HSE06 (partly with r2SCAN force constants) + T-matrix and Boltzmann transport gives a sulfur dopant on an oxygen site (S_{O}) in tetragonal rutile SnO2 (isotropic average, with 1e20 neutral defects per cm³) (remark: the same calculation in r2SCAN missed its lab check) a lattice thermal conductivity at 300 K (with only the defect's mass change) of 46.7 W/(m K) and a lattice thermal conductivity at 300 K (with only the defect's force-constant change) of 36.9 W/(m K).
harmonic transition-state theory on r2SCAN+rVV10//rev-vdW-DF2 predicts that the N2H4* → 2 NH2* step on Mo(110) bearing an adlayer of 7.1 CO/nm² (supercell area of 1.12 nm²) (remark: the same calculation in rev-vdW-DF2 missed its lab check on clean surfaces' barriers; any barrier to entering the layer is left out) has a log10 of the reaction probability per collision from the gas (300 °C, if the layer doesn't block it) of 0.0.
binary-encounter-Bethe (BEB) theory on Hartree-Fock orbitals with an ωB97M-V threshold predicts that gaseous SiH3(NEtMe) (name: (ethylmethylamino)silane) (remark: this method missed its lab check) has a peak total electron-impact ionization cross section of 14.4 Å².
r²SCAN gives the hydrogen–hydrogen complex (H_{i}–H_{i}) in alpha-SnO (space group P4/nmm) (charge +2, C1 symmetry, local vibrational mode: the 5th highest of 6, a bend or wag of H across its bond to O) (remark: the structure may be metastable in r2SCAN) a harmonic wavenumber of 834 cm-1, a harmonic wavenumber (D in place of H at both of the defect's H) of 616 cm-1 and a harmonic wavenumber (¹⁸O in place of ¹⁶O at an O 0.99 Å from the defect's H) of 831 cm-1.